Simulation summary

With PET-OMat-S (machine-learned potential), we obtain for VRuCoAl [P4mm, #99] an elastic constant C44 of 105.4 GPa, a Poisson's ratio (Hill average) of 0.285, a longitudinal speed of sound in a polycrystal of 6.542 km/s, a transverse speed of sound in a polycrystal of 3.585 km/s and an elastic Debye temperature of 509.1 K.

Calculations on Fe<sub>6</sub>CoAl [P4/mmm, #123] with EAM (force field) yield an elastic constant C44 of 104.7 GPa, a Poisson's ratio (Hill average) of 0.301, a longitudinal speed of sound in a polycrystal of 6.050 km/s, a transverse speed of sound in a polycrystal of 3.226 km/s and an elastic Debye temperature of 468.1 K.

With EAM (force field), we obtain for FeCo<sub>3</sub>Ni<sub>3</sub> [P6<sub>3</sub>/m, #176] an elastic constant C44 of 53.57 GPa, a Poisson's ratio (Hill average) of 0.329, a longitudinal speed of sound in a polycrystal of 5.353 km/s, a transverse speed of sound in a polycrystal of 2.701 km/s and an elastic Debye temperature of 404.1 K.

Calculations on Mg<sub>3</sub>Hg<sub>3</sub>Se<sub>2</sub>Te<sub>4</sub> [P3m1, #156] with GGA-PBEsol yield an elastic constant C44 of 11.39 GPa, a Poisson's ratio (Hill average) of 0.358, a longitudinal speed of sound in a polycrystal of 3.147 km/s, a transverse speed of sound in a polycrystal of 1.481 km/s and an elastic Debye temperature of 157.0 K.

With r²SCAN, we obtain for Bi<sub>2</sub>O<sub>2</sub>Te [I4/mmm, #139] an elastic constant C44 of 22.84 GPa, a Poisson's ratio (Hill average) of 0.309, a longitudinal speed of sound in a polycrystal of 3.658 km/s, a transverse speed of sound in a polycrystal of 1.924 km/s and an elastic Debye temperature of 234.6 K.

With PET-OMat-S (machine-learned potential), we obtain for CaNbB<sub>4</sub> [P6/mmm, #191] an elastic constant C44 of 136.5 GPa, a Poisson's ratio (Hill average) of 0.142, a longitudinal speed of sound in a polycrystal of 9.263 km/s, a transverse speed of sound in a polycrystal of 5.984 km/s and an elastic Debye temperature of 891.2 K.

With SevenNet-0 (machine-learned potential), we obtain for BaHgGe [P63/mmc] an elastic constant C44 of 11.48 GPa, a Poisson's ratio (Hill average) of 0.351, a longitudinal speed of sound in a polycrystal of 2.615 km/s, a transverse speed of sound in a polycrystal of 1.254 km/s and an elastic Debye temperature of 132.9 K.

Calculations on MnAl2HfO6 [R3] with MACE-MPA-0 (machine-learned potential) (remark: not the ground state) yield an elastic constant C44 of 73.97 GPa, a Poisson's ratio (Hill average) of 0.290, a longitudinal speed of sound in a polycrystal of 6.807 km/s, a transverse speed of sound in a polycrystal of 3.702 km/s and an elastic Debye temperature of 562.8 K.

Calculations on Ir<sub>4</sub>HgGa<sub>3</sub> [P4/mmm, #123] with PET-MAD-S 1.6 (machine-learned potential) yield an elastic constant C44 of 67.75 GPa, a Poisson's ratio (Hill average) of 0.359, a longitudinal speed of sound in a polycrystal of 4.161 km/s, a transverse speed of sound in a polycrystal of 1.952 km/s and an elastic Debye temperature of 267.0 K.

With SevenNet-0 (machine-learned potential), we obtain for MgV<sub>4</sub>Co<sub>5</sub> [P4/mmm, #123] an elastic constant C44 of 52.72 GPa and a Poisson's ratio (Hill average) of 0.413.

With SevenNet-0 (machine-learned potential), we obtain for Mg2Cu2BiSb [P-4m2] an elastic constant C44 of 22.41 GPa, a Poisson's ratio (Hill average) of 0.362, a longitudinal speed of sound in a polycrystal of 3.727 km/s, a transverse speed of sound in a polycrystal of 1.735 km/s and an elastic Debye temperature of 209.9 K.

With EAM (force field), we obtain for Fe2Pt3Ni2 [I4mm] (remark: doubtful: it relaxed to a cell whose proportions differ from the given one's by over 8%) an elastic constant C44 of 105.3 GPa, a Poisson's ratio (Hill average) of 0.387, a longitudinal speed of sound in a polycrystal of 3.914 km/s, a transverse speed of sound in a polycrystal of 1.681 km/s and an elastic Debye temperature of 244.8 K.

Calculations on Mg<sub>2</sub>Ga<sub>2</sub>Te<sub>2</sub>Se<sub>3</sub> [P-3m1, #164] with rev-vdW-DF2 yield an elastic constant C44 of 11.85 GPa and a Poisson's ratio (Hill average) of 0.298.

With GGA-PBEsol, we obtain for Cd3HgSe4 [R3m] an elastic constant C44 of 13.04 GPa, a Poisson's ratio (Hill average) of 0.368, a longitudinal speed of sound in a polycrystal of 3.388 km/s, a transverse speed of sound in a polycrystal of 1.549 km/s and an elastic Debye temperature of 170.6 K.

With PET-OMat-S (machine-learned potential), we obtain for Hf<sub>3</sub>Zr<sub>3</sub>CoSb<sub>2</sub> [P-62m, #189] an elastic constant C44 of 72.70 GPa, a Poisson's ratio (Hill average) of 0.281, a longitudinal speed of sound in a polycrystal of 4.459 km/s, a transverse speed of sound in a polycrystal of 2.459 km/s and an elastic Debye temperature of 295.5 K.

With SevenNet-0 (machine-learned potential), we obtain for Co<sub>5</sub>NiCu<sub>4</sub> [P3m1, #156] an elastic constant C44 of 34.32 GPa, a Poisson's ratio (Hill average) of 0.371, a longitudinal speed of sound in a polycrystal of 5.068 km/s, a transverse speed of sound in a polycrystal of 2.297 km/s and an elastic Debye temperature of 343.8 K.